Simulation summary

GGA-PBEsol run on (110)-oriented MgPb surface (P4/mmm), film thickness 15.7 Å finished: average DOS within approximately ±0.2 eV of the Fermi level = 0.482 states/eV per atom
GGA-PBE run on calcite-type gallium orthoborate, neutral Ga-on-B antisite defect, 40-atom cell, μ_i = μ_i(pure element) finished: formation enthalpy = 3.29 eV
GGA-PBEsol run on (100)-oriented In2SeS surface (Pmn21), film thickness 8.2 Å (remark: doubtful: it includes the strain energy of another functional's geometry) finished: E_surf = 0.49 J/m²
GGA-PBEsol run on CoAg (P-6m2) finished: average DOS within approximately ±0.2 eV of the Fermi level = 1.144 states/eV per atom, mean Fermi velocity ⟨v_F⟩ = 3.046 10⁵ m/s, spin polarisation of the electronic states near the Fermi level = -73.09 %, largest local spin magnetic moment μ_spin = 1.778 μ_B
PW91 run on CdHgTe2 (P3m1), (11-20) surface, 7.0 Å film finished: theoretical energy gap = 1.55 eV
r²SCAN run on Cd4H5F3 (P-43m) finished: volume per atom = 11.9 Å³/atom
GGA-PBE run on In2PSb, (11-20)-oriented slab, ~8 Å thick, indexed on the ordered crystal's axes finished: theoretical energy gap = 0.00 eV
AM05 run on GeTiO4 (Pmmm) finished: theoretical energy gap = 1.20 eV
PW91 run on MgBC (P-6m2) finished: average DOS within approximately ±0.2 eV of the Fermi level = 0.163 states/eV per atom, mean Fermi velocity ⟨v_F⟩ = 11.74 10⁵ m/s
PET-OMat-S (machine-learned potential) run on IrCo4 (C2/m) finished: volume per atom = 11.7 Å³/atom
GGA-PBE run on rock salt hafnium(III) nitride (Fm-3m) finished: average DOS within approximately ±0.4 eV of the Fermi level = 0.292 states/eV per atom, polycrystalline shear modulus in the Voigt-Reuss-Hill approximation = 155.4 GPa, isotropic Young's modulus in the Voigt–Reuss–Hill (VRH) scheme = 391.2 GPa, C11 = 596.8 GPa, C12 = 107.2 GPa, C44 = 113.7 GPa; vs observed: shear modulus = 141 GPa (isotropic average), Young's modulus = 464 GPa (NaCl type), C11 = 679 GPa (rock salt), C12 = 119 GPa (rock salt), C44 = 150 GPa (rock salt)
DFT-LDA run on InSc3Al2N6 (P3m1), Sc-site Hg (site 2 of 3), 1 of 9 replaced finished: M_tot per cell = 0.916 μ_B, largest local spin magnetic moment μ_spin = 0.145 μ_B
GGA-PBE run on RbLiCu2Te2 (P-3m1), neutral Cu-on-Li antisite defect, 24-atom host supercell finished: mean radial displacement of the defect's first coordination shell (positive outward) = -0.092 Å, maximum host-atom displacement Δr_max = 0.825 Å
GGA-PBEsol run on BeNi, (110)-oriented slab, ≈11-Å-thick layer finished: work function = 5.28 eV
DFT-LDA run on (100)-oriented Fe2AlB2 MAB phase surface, film thickness 5.8 Å finished: work function = 4.83 eV
PBE+D3(BJ) run on HfTaS2Te2 (P2/m), two-dimensional crystal, 1L finished: mean NN distance = 2.604 Å, height difference Δz between the highest and lowest atoms = 3.917 Å, a-axis length = 3.546 Å, b-axis lattice constant = 6.234 Å
revPBE run on (0001)-oriented hcp copper surface (P63/mmc), film thickness 4.1 Å finished: work function = 4.60 eV; vs observed: Cu (Fm-3m): work function = 4.4 eV (clean surface)
HSE run on coloradoite (mercury(II) telluride) finished: theoretical energy gap = 0.00 eV; vs observed: band gap = 0.0 eV (300 K)
GGA-PBEsol run on MgTiNi2Bi2 (R3m), (11-20) surface, 4.3 Å film finished: mean NN distance = 2.425 Å, slab thickness between the outermost nuclei = 2.924 Å, closest atom–atom distance = 2.235 Å
GGA-PBEsol run on AgAl5 (C2/m) finished: volume per atom = 16.3 Å³/atom
PBE+D3(BJ) run on CdHgBr2I2 (P-4m2), I-site S, 1 of 8 replaced finished: M_tot per cell = 0.993 μ_B, largest local spin magnetic moment μ_spin = 0.440 μ_B
WC run on Sr4Bi3 (I-43d), neutral Bi vacancy, Bi-rich limit, 28-atom supercell (remark: doubtful: it includes the strain energy of another functional's geometry) finished: formation enthalpy = 1.02 eV
r²SCAN run on CuZnS4 (P21/c) finished: mean separation ⟨d⟩ between copper and its 6 closest neighbors = 2.450 Å
HSE06@PBE run on AgLiS (Cmcm) finished: theoretical minimum vertical band gap = 2.857 eV